Computed values

Within r2SCAN+SOC, the (010) surface of BaZnInGa2 (Imm2) (11.3 Å film) is found to have a work function of 3.55 eV.

Within PBEsol, an iron-for-vanadium substitution (site 1 of 3) in trigonal TiTa2V3C3 (P3m1, No. 156) (1/12 substitution) is found to have an average DOS within approximately ±0.4 eV of the Fermi level of 0.636 states/eV per atom.